First-principles data

GaP, palladium incorporated on the gallium sublattice, charge 0, spin 3/2, about Td symmetry, nucleus: Ga with 4 P at 2.36 Å, 6.67 Å from the atom with the most spin, mean of 12 alike | DD-PBE0 on HSE06 geometries (remark: the ground state is unsure) | spin density integrated over the atom's Voronoi cell 0.000 electrons
silanol-terminated SiO₂(101) in the α-cristobalite structure, αOH = 4.9 OH/nm² (single silanols only), reaction O-Zr(NMe2)3* + OH → O-Zr(NMe2)2(OH)* + NMe2 (ligand's substitution by a radical; following O-H* + Zr(NMe2)4 → O-Zr(NMe2)3* + HNMe2; the grafted Zr is bonded to one O and one OH of the surface), 1.63 nm² simulation cell | r²SCAN+rVV10 (remark: the starting surface has a lower form) | Zr-O bond length of the newly formed bond in the product 2.03 Å